Within r2SCAN+rVV10, germanium monosulfide (100) [Pnma] covered by silver gallium selenide (110) [I-42d] is found to have a work of separation of 0.29 J m-2, a shortest distance across the interface of 2.68 Å and a dipole-induced potential shift at the interface of 0.38 eV.
H as an interstitial at the interface of NiGe(001) on Ge(001) (1.03×10¹⁴ per cm²) was studied in r2SCAN meta-GGA (remark: the Fermi level reaches a band edge; an idealized interface; this method failed its lab check), where its change in n-type Schottky barrier height (doped − undoped) equals 0.00 eV.
Within r2SCAN meta-GGA, the interface between ZrOs2 and H-terminated diamond(001) is found to have a specific interfacial energy of 2.45 J m-2.
AlGaN2(100) [Pmc2_1] [wurtzite (11-20)] covered by Bi4Se3(0001) [R-3m] was studied in r2SCAN+rVV10, where its shortest distance across the interface equals 2.65 Å and its dipole-induced potential shift at the interface equals -0.45 eV.
Within r2SCAN+rVV10 with HSE06 band edges, the LuNiSb(110) [F-43m]/silicon(110) [Fd-3m] heterojunction is found to have a valence band offset ΔEv (positive if lower in Si) of 0.48 eV and a conduction band offset ΔEc (positive if lower in Si) of -0.29 eV.
Within r2SCAN+rVV10, LaOS(111) [Cmce] covered by Fe3Al2Si3(001) [P-1] is found to have a work of separation of 1.93 J m-2, a shortest distance across the interface of 1.74 Å and a dipole-induced potential shift at the interface of 1.08 eV.
Within r2SCAN meta-GGA, TiCr2 on CdS(10-10) is found to have a specific interfacial energy of 0.00 J m-2.
zirconia(110) [P2_1/c] covered by zirconium disilicide (001) [Cmcm] was studied in r2SCAN+rVV10, where its shortest distance across the interface equals 1.68 Å and its dipole-induced potential shift at the interface equals 1.42 eV.
I4/mmm Ba2ZnN2(101) on Fm-3m ThO2(111) was studied in r2SCAN+rVV10 with HSE06 band edges, where its valence band offset ΔEv (positive if lower in ThO2) equals 4.56 eV and its conduction band offset ΔEc (positive if lower in ThO2) equals -0.29 eV.
the interface between erbium monosulfide and aluminum nitride (0001) was studied in r2SCAN meta-GGA, where its specific interfacial energy equals 0.77 J m-2.
Within r2SCAN meta-GGA, the interface between Ta3B4 and AlGaSb2(110) is found to have a specific interfacial energy of 1.38 J m-2.
silver(001) in contact with silicon nitride (0001) (α-silicon nitride type) was studied in r2SCAN+rVV10, where its interlayer distance at the interface equals 1.77 Å.